At the DFT-PBE level, trigonal Ce-Sc-Co compound Ce2ScCo6 (P-3m1, trigonal) shows a V/N of 14.5 Å^3/atom. At the DFT (r2SCAN) level, tetragonal La-Mg-Mn-Ni compound La2MgMnNi8 (I-42d, tetragonal) shows a maximum local magnetic moment of 4.25 μ_B, a volume magnetization μ_0M of 0.43 T, an unsigned degree of spin polarisation at E_F of 70 % and an energy change from FM to the most stable non-FM ordering of 61 meV per magnetic atom. At the r²SCAN+D4 level, triclinic SbSe2F6 (P-1, triclinic) shows a total magnetic moment per atom of 0.00 μ_B/atom. According to hybrid DFT (HSE06), monoclinic Bi3SbF12 (Pm, monoclinic) has a theoretical band-gap energy of 6.06 eV. According to r²SCAN+rVV10, Li2VI4 (Cmmm) has a formation enthalpy of -1.14 eV atom⁻¹. According to DFT-PBE, orthorhombic calcium aluminum thorium oxide (CaAl2ThO6) (Pmn21, orthorhombic) has a formation enthalpy of -3.23 eV atom⁻¹. At the DFT (r2SCAN) level, cubic Ti-Fe-Co compound TiFe3Co4 (Im-3m, cubic) shows a theoretical band-gap energy of 0.00 eV. According to DFT (r2SCAN), rhombohedral magnesium vanadium oxide (Mg3V2O8) (R-3m, rhombohedral) has a theoretical band-gap energy of 3.72 eV. Experiment gives Mg3V2O8 (Cmce) an optical gap of 3.85 eV (fundamental absorption boundary, optical absorption). At the DFT (r2SCAN) level, Nb4MoC5 (I4/m) shows a total magnetic moment per atom of 0.00 μ_B/atom. At the rev-vdW-DF2 level, rhombohedral BC3 (R-3m, rhombohedral) shows a total magnetic moment per atom of 0.00 μ_B/atom. At the RPBE against the same mixture level, tetragonal lithium strontium iron nitride (LiSr2FeN2) (P42/mnm, tetragonal) (compare: mixture) shows a ΔE_RPBE vs. competing-phase mixture of 18 meV/atom. At the r²SCAN fit to orders, mean field level, monoclinic potassium chromium silver arsenide (K3Cr2AgAs4) (C2/m, monoclinic) (transition: Néel) shows a MFA antiferromagnetic transition temperature T_N by energy-mapping analysis of 809 K. At the DFT (r2SCAN) level, cubic Ce-Ag-Bi compound CeAg4Bi (F-43m, cubic) shows a formation enthalpy of -0.19 eV atom⁻¹. At the DFT (r2SCAN) level, tetragonal potassium chromium sulfide (KCrS) (P4/nmm, tetragonal) shows a density of 3.09 g cm⁻³, an energy relative to competing phases of 198 meV/atom and an E_coh of 3.22 eV atom⁻¹. At the DFT (r2SCAN) level, VNiB (P-62m) shows a formation enthalpy of -0.52 eV atom⁻¹. At the r²SCAN+rVV10 level, CsLuS2 (R-3m) shows a G of 31 GPa and an E-modulus of 78 GPa.